Calculations on a single gas-phase pair of neutral He and B atoms (lowest state found, V(r)/(Z_1Z_2e²/4πε_0r)) with scalar-relativistic r²SCAN (remark: not checked against measurements) yield a screening function (0.6 Å apart) of 0.0981, a screening function (0.7 Å apart) of 0.0654, a screening function (0.8 Å apart) of 0.0452, a screening function (0.9 Å apart) of 0.0334, a screening function (1 Å apart) of 0.0263 and a screening function (1.1 Å apart) of 0.0211.
With r²SCAN+rVV10//rev-vdW-DF2, we obtain for the reaction Ru(PhEt)(chd)* → Ru(PhEt)* + chd* on Ru(0001) precovered with 10.1 H per nm² (1.59 nm² cell, PhEt: ethylbenzene, chd: 1,3-cyclohexadiene) (remark: the same calculation in rev-vdW-DF2 missed its lab check on clean surfaces' barriers; the search may have missed a lower arrangement of the layer; only an estimate, as no saddle converged) an activation barrier from the adsorbed reactant of 3.96 eV and an energy of the transition state relative to the gas-phase reactant of 1.94 eV.
Calculations on a free-standing 0.78 nm thick (001) film of MoSi2 [I4/mmm] (6 atomic layers, both faces Si-terminated and cut 1.29 Å above the next Mo layer, with 9.7 H atoms/nm² adsorbed in an ordered layer on the top face, 300 K, current along [010], by projection on atomic spheres) with r2SCAN yield a share of the ballistic conductance (on the adsorbed H) of 0.6 %, a share of the ballistic conductance (layer 1 from the top, Si) of 3.2 %, a share of the ballistic conductance (layer 2 from the top, Mo) of 45.1 %, a share of the ballistic conductance (layer 3 from the top, Si) of 1.9 %, a share of the ballistic conductance (layer 4 from the top, Si) of 2.6 % and a share of the ballistic conductance (layer 5 from the top, Mo) of 37.3 %.
Calculations on the reaction 16/3 Al3Sc(s) + [Sc(N(CH3)2)3]2(g) → 4 Al4C3(s) + 4/3 ScH2(s) + 6 ScN(s) + 50/3 H2(g) with r²SCAN+rVV10//rev-vdW-DF2 (remark: this method missed its lab check, putting depositions too far uphill) yield an electronic reaction energy of -14.55 eV, a reaction free energy with each gas at 1 bar (200 °C) of -26.09 eV, a reaction free energy with each gas at 1 bar (300 °C) of -27.64 eV and a reaction free energy with each gas at 1 bar (400 °C) of -29.25 eV.
Calculations on F_O–F_i in monoclinic HfO2 (charge +1, spin 1/2, on the O site with 3 Hf at a mean 2.08 Å, about C1 symmetry, nucleus: F with 3 Hf at 2.15 to 2.43 Å and 1 F at 2.29 Å, part of the defect, 3.69 Å from the atom with the most spin) with DD-PBE0 on HSE06 geometries (remark: a lower, rearranged state exists) yield an isotropic ¹⁹F hyperfine coupling a of -1.08 MHz, an axial ¹⁹F hyperfine coupling b (A∥ = a + 2b) of 1.66 MHz and a net spin on the atom (in its Voronoi cell) of 0.001 electrons.
Calculations on the reaction Ir(acac)(CO)2(g) + Al(CH3)3(g) → IrAl(s) + CH3C(O)CHCCH2(g) + 2/3 CH3CCH(g) + 3 CO(g) + 11/3 H2(g) (acac: acetylacetonate) with ωB97M-V with measured sublimation enthalpies and rev-vdW-DF2's formation energy of the solid (remark: this method missed its lab check) yield a reaction enthalpy at 298 K of 3.87 eV.
Calculations on B_Ga–N_i in GaN (charge +1, spin 1, about Cs symmetry, nucleus: Ga with 4 N at 1.93 to 1.96 Å, 4.27 Å from the atom with the most spin, mean of 2 alike) with DD-PBE0 on HSE06 geometries yield a quadrupole coupling eQVzz/h of ⁶⁹Ga of 7.00 MHz and a net spin on the atom (in its Voronoi cell) of 0.008 electrons.
With CCSD(T)//ωB97X-D3(BJ), we obtain for AlCl(NH2)⁻ formation through loss of neutral NH2 in DEA to gaseous AlCl(NH2)2 (remark: not checked against measurements) a thermochemical threshold energy at 0 K of 2.86 eV.